GGA-PBEsol predicts that a (010) film of Fe2P2O7 (about 12 Å thick, with Sn for the outermost Fe) has an electron affinity of 3.79 eV.